DFT results

At the r²SCAN level, Ca1 H7 La1 Sr1 (P3m1) shows a highest Γ-point phonon frequency without LO–TO splitting of 1123 cm^-1, a ν (strongest IR line) of 541 cm^-1, a fraction of the total IR intensity in the strongest line of 39 %, an integrated molar absorption coefficient of the strongest IR line of 9854 km/mol per formula unit and a total IR intensity per unit volume of 188.89 km/mol per Å³. At the r2SCAN+rVV10 level, Mg1 N1 Sc3 (Pm-3m) shows an E_hull (compound itself excluded from the hull) of -2 meV per atom. At the r2SCAN, for the best-conducting or the mean polarisation level, Li1 Nb1 Si2 (I4/mmm) (wavelength: 633, thickness: 10) shows a lowest plasmon energy ħω_p (highest-conductivity or averaged polarization) of 19.23 eV. According to HSE06, RbK(IO3)2 (R3) has a theoretical E_gap of 5.66 eV. At the r2SCAN+rVV10 level, Ba1 Mn2 P2 (I4/mmm) shows a magnetic moment per atom of 0.00 μB per atom. At the r²SCAN level, Ba2TiSnO6 (Fm-3m) shows a theoretical E_gap of 3.41 eV. At the r²SCAN level, In3 Li3 O12 W2 (R3) shows an average volume per atom of 11.2 Å3/atom. According to r²SCAN, Bi1 Cd1 O3 (R3) (gap: HSE06, wavelength: 589, thickness: 500) has a theoretical Kane energy E_P of the lowest direct interband transition of 1.05 eV. According to r²SCAN, CaPd2P2 (I4/mmm) has a smallest principal value of the plasma frequency tensor of 4.47 eV, a largest plasma energy ħω_p along any direction of 6.17 eV, a root mean square Fermi velocity of 6.91 10⁵ m/s, a resistivity × mean free path (ρλ) of 13.2 10⁻¹⁶ Ω m², a ρλ along the best axis of 9.6 10⁻¹⁶ Ω m² and a product of bulk resistivity and mean free path along the least favourable axis of 16.2 10⁻¹⁶ Ω m². According to vdW-DF3-opt2, Ag2 Cl1 K2 (P4/mmm) has an average volume per atom of 27.4 Å3/atom. At the r²SCAN level, Be1 Ho1 Si1 (P6_3/mmc) (remark: 4f moments left out) shows a magnetic moment per atom of 0.00 μB per atom. At the r²SCAN level, O4 Sn1 W1 (C2/c) shows a mass density of 6.82 g/cm³, an E_hull (compound itself excluded from the hull) of 74 meV per atom and a cohesive energy per atom of 5.71 eV/atom. At the r²SCAN level, MoO3·2H2O (Cm) shows a mass density of 2.71 g/cm³, an E_hull (compound itself excluded from the hull) of 10 meV per atom and a cohesive energy per atom of 4.36 eV/atom. As measured, H2MoO4(H2O) (P21/c) has a density of 3.1 g/cm³ (298 K). According to r2SCAN+rVV10, Cs2SiP2 (Ibam) has a magnetic moment per atom of 0.00 μB per atom. At the HSE06 level, Cd1 Li2 Se2 (P-4m2) shows a theoretical minimum direct band gap of 2.50 eV. According to AMSET (r2SCAN's bands fitted to HSE06's, with spin-orbit coupling), Al1 Ba2 Nb1 O6 (Fm-3m) (temperature: 600, bands: hse06, carriers: electrons, doping: 21) has an AMSET n-type Seebeck coefficient at 10²¹ cm⁻³ and 600 K of -157 uV/K, a peak n-type thermoelectric power factor S²σ at 600 K from AMSET of 54.9 μW/(cm K²) and a peak dimensionless figure of merit for electron carriers at 600 K with an assumed phonon thermal conductivity κ_ph of 1.39. According to r²SCAN, Nb1 O5 P1 (P1) has a mass density of 3.39 g/cm³, an E_hull (compound itself excluded from the hull) of 39 meV per atom and a cohesive energy per atom of 6.09 eV/atom. According to an independent-particle absorption spectrum (r2SCAN+rVV10, shifted to HSE06's gap), Br2 N1 O2 Rb3 (P1) (gap: HSE06, wavelength: 589, thickness: 500) has a theoretical blueshift of the optical absorption onset from the electronic band gap of 0.14 eV, a refractive index at a wavelength of 589 nm of 1.56 and a birefringence Δn at 589 nm of 0.104. At the r²SCAN level, Cs2 O7 Tl2 V2 (P-3m1) shows a CBM effective mass of 1.62 m_e. According to PBEsol, B2 HfOs has a phonon-limited resistivity along the most conductive direction at 300 K, including spin-orbit coupling of 4.10 uOhm cm, a ρ_max/ρ_min over crystal directions (SOC included) of 1, a phonon-limited resistivity at 77 K from the Ziman formula, including spin-orbit coupling of 0.61 uOhm cm, a temperature coefficient of the phonon-limited resistivity at 300 K with spin-orbit coupling of 0.36 % per K, an electron transport lifetime τ_tr at 300 K (Drude model, SOC included) of 67.2 fs and a ħω_p (PBEsol+SOC) of 4.21 eV. According to the Bethe-Salpeter equation (on r2SCAN's bands), Ca2 F1 N1 (Fd-3m) has a total oscillator strength of the first bright excitonic transition of 1.07 per nm³, a ΔE_ST of 13.0 meV, a first bright exciton's oscillator strength in its most strongly absorbed polarisation of 1.1 per nm³, a S_1 exciton binding energy (BSE) of 0.384 eV and a splitting between the lowest singlet and the lowest bright exciton of 15 meV. At the r2SCAN, averaged at 300 K level, Ag2 O6 Te1 Zr1 (R-3) shows a ⟨m_h*⟩ of 2.85 m_e. At the r2SCAN+rVV10 level, Cs1 In1 O4 Si1 (Pna2_1) shows an average volume per atom of 18.1 Å3/atom. According to r²SCAN, Ce1 N2 Te1 Th1 (P3m1) has an average volume per atom of 21.2 Å3/atom.